Formula	Symmetry	Case	Method	Result
(100) Ag₂In₃ surface	P4/mbm	11.2 Å thick film	PBEsol	DOS within ~0.2 eV of E_F 0.389 states/eV per atom
(0001) CrRh₃ surface	P6₃/mmc	8.4 Å thick film	PBEsol+SOC	DOS within ~0.2 eV of E_F 1.376 states/eV per atom; largest atomic spin magnetic moment 2.767 μ_B; highest atom-resolved orbital moment m_L in absolute value 0.025 μ_B
SbSe₂	R-3m	2D sheet, 1 ML	rVV10	DOS within ~0.2 eV of E_F 0.714 states/eV per atom
HfTiSSe3	C2/m	sheet, 1 layer	SOGGA	DOS within ~0.2 eV of E_F 0.155 states/eV per atom